First-principles data

With r²SCAN, we obtain for a slab cut parallel to the (001) plane of Pd3AuSn (with a thickness of about 9 Å, orientation given in the ordered crystal's own axes) a calculated band gap of 0.0 eV.

Calculations on Ag2Ge4As3P3 (P1) with GGA-PBEsol yield a calculated band gap of 0.0 eV.

With r²SCAN, we obtain for the (100) surface of AuAl (Pnma) (6.2 Å film) a calculated band gap of 0.0 eV. In the lab, bulk AuAl (phase not stated) shows a band gap of 0 eV (metallic, no gap).

With r²SCAN, we obtain for the (100) surface of HfTi2Si2 (P4/mbm) (6.9 Å film) a calculated band gap of 0.0 eV.

Calculations on the (10-10) surface of Sc3Ru3Ge2Si (P-62m) (12.0 Å film) with r²SCAN yield a calculated band gap of 0.0 eV.

With r²SCAN, we obtain for NbCrB8 (#12) a calculated band gap of 0.0 eV.

Calculations on MgHg2SSe2 (#8) with HSE yield a calculated band gap of 0.7 eV.

Calculations on the (001) Pd4Te surface (#114) (11.5 Å thick) with HSE yield a calculated band gap of 0.0 eV.